First-principles data

According to Boltzmann equation in r²SCAN+rVV10, tetragonal CdZnSn₂Sb₄ [I-4] (remark: without scattering by electrons) has a ratio of largest to smallest principal lattice thermal conductivity at 300 K from the phonon Boltzmann equation at the r²SCAN level of 1.06, a 300 K lattice thermal conductivity (LTC) in the lowest-κ direction from r2SCAN Boltzmann transport calculations of 7.06 W/m·K and an average lattice thermal conductivity at 300 K from the Boltzmann transport equation with r2SCAN of 7.32 W/m·K.
At the Meep, on r²SCAN with the gap of HSE06 level, wolframite-type MnMoO4 [P2/c] shows a wire-grid ER (365 nm) of 16.8 dB and a WGP transmittance T at λ = 365 nm of 68 %.
According to DFT (r2SCAN), an orthorhombic Cd₁₁In(302) slab [Amm2] has a surface energy σ of 0.46 J/m^2.
At the DFT (r2SCAN) level, cubic RaZrO₃ [Pm-3m] shows an incompressibility of 160 GPa.
According to r²SCANh, orthorhombic In₄AsP₃ [Amm2] has a cell volume per atom of 26.2 Å³/atom.
At the perturbation theory (r²SCAN) level, rhombohedral In₂Te₂S [R3m] (temperature: 600, bands: hse06, carriers: holes, doping: 19) shows an ε_inf specified in the AMSET settings of 8.9.
At the DFT (r2SCAN) level, a tetragonal GdPd₂O₄(112) slab [I4₁/a] shows a surface energy σ of 1.61 J/m^2.
At the Boltzmann equation in r²SCAN level, monoclinic Cu₂AlSe₃ [Cc] (remark: without scattering by electrons; metallic, and in good metals electrons carry most of the heat; the lattice part leaves out scattering by electrons, so may be too high) shows a ratio of largest to smallest principal lattice thermal conductivity at 300 K from the phonon Boltzmann equation at the r²SCAN level of 1.13, a 300 K lattice thermal conductivity (LTC) in the lowest-κ direction from r2SCAN Boltzmann transport calculations of 7.66 W/m·K, an average lattice thermal conductivity at 300 K from the Boltzmann transport equation with r2SCAN of 8.07 W/m·K and an average lattice thermal conductivity at 300 K for a grain size of 20 nm (r2SCAN) of 1.81 W/m·K.
According to DFT (r2SCAN), trigonal LaGaTeO₆ [P312] (temperature: 300) has a r2SCAN-BTE phonon thermal conductivity at 300 K, maximised over all directions of 7.89 W/m·K, an isotope-pure κph at T = 300 K, averaged over directions (BTE, r2SCAN) of 7.60 W/m·K, a fractional four-phonon contribution to the inverse lifetime of heat-carrying phonons at 300 K from Boltzmann transport theory at the r2SCAN level of 3.7 %, a cutoff MFP giving half of the total lattice thermal conductivity at 300 K by the BTE with the r2SCAN meta-GGA of 34.6 nm, a r2SCAN phonon thermal conductivity in the a direction at 300 K from Boltzmann transport theory of 7.89 W/m·K and a lattice thermal conductivity along the b axis at 300 K (BTE, r2SCAN) of 7.89 W/m·K.
According to DFT (r2SCAN), an orthorhombic SrAg₂GeTe₄(001) slab [I222] has an electron work function of 4.63 eV.
At the ensemble Monte Carlo (on r²SCAN's valleys corrected by HSE06) level, orthorhombic ZnBe₂Se₃ [Imm2] (bands: hse06, direction: fastest, kelvin: 300, field: 100, length: 50) shows a maximum of the electron velocity–field curve of 1.39 10⁷ cm/s, an applied field needed to bring electrons to 90% of their highest drift velocity of 95 kV/cm, an electron velocity roll-off from the peak field Ep to 2E_p of 14 %, an electron drift velocity under an applied field of 100 kV/cm of 1.27 10⁷ cm/s, an average carrier energy for electrons under a 100 kV/cm applied field of 0.117 eV and an average electron velocity over the first 50 nm at 100 kV/cm of 1.26 10⁷ cm/s.
At the DFT (r2SCAN) level, cubic PdAg₇ [Fm-3m] shows a cell volume per atom of 16.9 Å³/atom.
At the r²SCAN+U level, triclinic Sr₂Ni(SeO₃)₃ [P-1] shows a shear modulus of 25 GPa and a Young modulus of 64 GPa.
At the r²SCAN with independent particles and G0W0's gap level, rhombohedral Mg₃Te₂Se [R-3m] shows a photovoltaic efficiency limit for an absorber thickness of 100 nm of 0.9 %.
At the phonons at Γ and the response to a field (r²SCAN+rVV10) level, Bi3SbTe6 [R-3m] shows a static dielectric constant εs (AMSET input) of 88.6 and an effective energy of the polar optical phonons of 16 meV.
At the DFT (PBEsol) level, rhombohedral La₄Ti₃O₁₂ [R-3] shows a shear modulus of 77 GPa and a Young modulus of 200 GPa.